Simulation summary

| Compound | Case | Theory | Remark | Oxygen–titanium bond length [angstrom] | Length of the O-Zr bond to the adsorbed species [angstrom] |
|---|---|---|---|---|---|
| hydroxylated anatase TiO2(001) surface (4.7 terminal OH/nm²) | surface O atom (bonded to Ti, and to Zr of the adsorbate; level with the adsorbate-free surface's top heavy atom) beside reacted Zr(NMe2)4 (turned into C8H26N4Zr (with H2 from the slab, on O)), surface coverage 0.78 nm⁻² | r2SCAN+rVV10 | the real surface's full reconstruction is left out; other products may be lower | 1.75 | 2.05 |